Calculated properties

[HSE06] ZnBeTe2 (I-42d): complexity factor of the holes in HSE06 = 1.9, hole mass in HSE06, in the lightest direction = 0.43 mₑ, hole mass in HSE06, in the heaviest direction = 0.44 mₑ, least vertical distance from the holes' band to the next, near its edge, in HSE06 = 0.00 eV, assured complexity factor of the holes in HSE06 = 1.9, assured density-of-states mass of the holes in HSE06 = 0.66 mₑ